Task: estimate the r2SCAN meta-GGA result for CsRbSc6Hf8N16 (space group P2/m, No. 10).
Answer: formation energy per atom -1.89 eV per atom

Q: What does HSE06 hybrid DFT give for BaMg2ZnGa2Ge2O10F2 (space group C2)?
A: The formation energy per atom is -2.38 eV per atom.